Calculations on cubic perovskite barium zirconate with DD-r2SCANH with spin-orbit coupling yield an E_g^dir − E_g (DD-r2SCANH) of 0.23 eV.

Calculations on ordered Rb0.25K0.75HgSbTe2.5Se0.5 in #6 with DD-r2SCANH with spin-orbit coupling yield an E_g^dir − E_g (DD-r2SCANH) of 0.00 eV.

With DD-r2SCANH with spin-orbit coupling, we obtain for YAl3O6 in #15 an E_g^dir − E_g (DD-r2SCANH) of 0.29 eV.

Calculations on CaGa2AlON3 in #156 with DD-r2SCANH with spin-orbit coupling yield an E_g^dir − E_g (DD-r2SCANH) of 0.00 eV.

Calculations on anti-K2NiF4-type K4OBr2 with DD-r2SCANH with spin-orbit coupling yield an E_g^dir − E_g (DD-r2SCANH) of 0.00 eV.

With DD-r2SCANH with spin-orbit coupling, we obtain for BeAl2Se4 in #62 an E_g^dir − E_g (DD-r2SCANH) of 0.08 eV.

Calculations on YBi2O4Cl in #123 with DD-r2SCANH with spin-orbit coupling yield an E_g^dir − E_g (DD-r2SCANH) of 0.37 eV.

With DD-r2SCANH, we obtain for O3-LCO an E_g^dir − E_g (DD-r2SCANH) of 0.08 eV.

Calculations on Ca6N2Te3 in #167 with DD-r2SCANH with spin-orbit coupling yield an E_g^dir − E_g (DD-r2SCANH) of 0.00 eV.

With DD-r2SCANH with spin-orbit coupling, we obtain for Cs2TlAs3P4 in Cmc21 an E_g^dir − E_g (DD-r2SCANH) of 0.24 eV.

With DD-r2SCANH with spin-orbit coupling, we obtain for RuIn3 in P42/mnm an E_g^dir − E_g (DD-r2SCANH) of 0.43 eV.

Calculations on ZrSnO4 in #13 with DD-r2SCANH with spin-orbit coupling yield an E_g^dir − E_g (DD-r2SCANH) of 0.18 eV.

With DD-r2SCANH with spin-orbit coupling, we obtain for Fe7Ga5Al19 in R3 an E_g^dir − E_g (DD-r2SCANH) of 0.31 eV.

Calculations on ThFe4Sb12 in #204 with DD-r2SCANH with spin-orbit coupling yield an E_g^dir − E_g (DD-r2SCANH) of 0.26 eV.

Calculations on GeSi2O6 in P32 with DD-r2SCANH with spin-orbit coupling yield an E_g^dir − E_g (DD-r2SCANH) of 0.00 eV.

With DD-r2SCANH with spin-orbit coupling, we obtain for Y2Zr2O7 in Ama2 an E_g^dir − E_g (DD-r2SCANH) of 0.06 eV.

With DD-r2SCANH with spin-orbit coupling, we obtain for BaGe2B6 in #160 an E_g^dir − E_g (DD-r2SCANH) of 0.03 eV.

With DD-r2SCANH with spin-orbit coupling, we obtain for As2SeS2 in #62 an E_g^dir − E_g (DD-r2SCANH) of 0.03 eV.

With DD-r2SCANH with spin-orbit coupling, we obtain for chalcopyrite ZnSnP2 in I-42d an E_g^dir − E_g (DD-r2SCANH) of 0.00 eV.

With DD-r2SCANH with spin-orbit coupling, we obtain for Cs2MgGeTe4 in #5 an E_g^dir − E_g (DD-r2SCANH) of 0.14 eV.

With DD-r2SCANH, we obtain for magnesium fluorosilicate in #149 an E_g^dir − E_g (DD-r2SCANH) of 0.18 eV.

With DD-r2SCANH with spin-orbit coupling, we obtain for CuAlTeSe in #9 an E_g^dir − E_g (DD-r2SCANH) of 0.00 eV.

Calculations on Rb2PbO3 in Cmc21 with DD-r2SCANH with spin-orbit coupling yield an E_g^dir − E_g (DD-r2SCANH) of 0.01 eV.

With DD-r2SCANH with spin-orbit coupling, we obtain for indium oxybromide in #87 an E_g^dir − E_g (DD-r2SCANH) of 0.00 eV.

With DD-r2SCANH with spin-orbit coupling, we obtain for YAlF6 in #225 an E_g^dir − E_g (DD-r2SCANH) of 0.00 eV.

With DD-r2SCANH with spin-orbit coupling, we obtain for ZnAl2SiN4 in #26 an E_g^dir − E_g (DD-r2SCANH) of 0.20 eV.

With DD-r2SCANH with spin-orbit coupling, we obtain for hafnium molybdate in #164 an E_g^dir − E_g (DD-r2SCANH) of 0.07 eV.

Calculations on Na2SbAsSe4 in #2 with DD-r2SCANH with spin-orbit coupling yield an E_g^dir − E_g (DD-r2SCANH) of 0.20 eV.

With DD-r2SCANH with spin-orbit coupling, we obtain for Ge2Po3O10 in #2 an E_g^dir − E_g (DD-r2SCANH) of 0.12 eV.

Calculations on Ag3Sn5P6 in I-43m with DD-r2SCANH with spin-orbit coupling yield an E_g^dir − E_g (DD-r2SCANH) of 0.03 eV.

With DD-r2SCANH with spin-orbit coupling, we obtain for selenium monosulfide in #154 an E_g^dir − E_g (DD-r2SCANH) of 0.26 eV.

Calculations on ZnGa2ON2 in #156 with DD-r2SCANH with spin-orbit coupling yield an E_g^dir − E_g (DD-r2SCANH) of 0.00 eV.